DFT results

Compound; Symmetry; System; Functional; Density of states within about 0.4 eV of the Fermi level [states/eV per atom]
Sc4HfN5; Immm; B substituting for N (site 3 of 3), 10% B; TM; 0.213